Simulation summary

compound  symmetry  system  method  remark  defect formation energy [eV]
Pd5AuIn4  P4/mmm  neutral Pd vacancy (next to 4 Au, 4 In and 6 Pd), 40-atom cell, from the pure elements  r2SCAN+D3(BJ)+SOC  doubtful: it includes the strain energy of another functional's geometry  1.1
intermetallic Y2Ir3Zn  R-3m  neutral antisite Ir on the Zn sublattice (Ir_Zn), vs. pure elements, 24 atoms/cell  r²SCAN  -  -0.5
Ge1 N2 Zn1  I-42d  neutral interstitial O atom (O_i), vs. pure elements, 32 atoms/cell  MACE-MPA-0 (machine-learned potential)  -  1.8
intermetallic PtCuAl6  P4/mmm  neutral Cu-site vacancy (V_Cu), vs. pure elements, 32 atoms/cell  r²SCAN  -  0.4
intermetallic CaSc2Zn9  C2/m  neutral antisite Zn on the Sc sublattice (Zn_Sc), vs. pure elements, 36 atoms/cell  GGA-PBEsol  -  1.1
S3 Se2 Y6  P-1  neutral Y-site vacancy (V_Y) (next to 3 S and 3 Se), vs. pure elements, 33 atoms/cell  r²SCAN  -  1.4
Y3Sc5N8  Pm  neutral Y-on-Sc antisite (site 3 of 5), 32-atom cell, from the pure elements  HSE  doubtful: it includes the strain energy of another functional's geometry  0.5
Ga5 In1 Se5 Te1  -  neutral Ga-site vacancy (V_Ga) (site 4 of 5) in a sheet, vs. pure elements, 36 atoms/cell  PET-OMat-S (machine-learned potential)  -  2.4